Calculated properties

According to HSE06-D3(BJ)//r2SCAN+rVV10, the reaction O-H* + HfCl4 → O-HfCl3* + HCl at a full inhibitor layer of FC6H4NH2 (bound by FC6H4NH2 + OH* → C6H5NF* + H2O; 3.3 per nm²), less one molecule per cell, on amorphous HfO<sub>2</sub> with 6.7 OH/nm² (supercell area of 1.19 nm²) (remark: not checked against measurements; one patch of a glass that a learned potential made) has an apparent barrier (transition state vs. separated reactants) of -1.22 eV, an E<sub>TS</sub> − E<sub>IS</sub>, with the adsorbed state as initial state (IS) of 1.80 eV, an inhibitor-induced shift in transition-state energy (inhibited minus uninhibited surface, each at its best site) of 0.54 eV, a ΔE<sub>rxn</sub> (separated reactants → adsorbed products) of -1.56 eV and a reaction energy between isolated reactants and isolated products of -1.48 eV.